DFT results

With PBE+D3(BJ), we obtain for ZrSe2 in P-3m1 (-3% uniaxial strain along [11-20]) a strain energy E_s of 7.611 meV/atom and a σ_uniaxial (tensile > 0) of -3.044 GPa.

With PET-OMAD-S (machine-learned potential), we obtain for NiHI in P63/mmc (+1.5% uniaxial strain along [0001]) a strain energy E_s of 1.761 meV/atom and a σ_uniaxial (tensile > 0) of 2.101 GPa.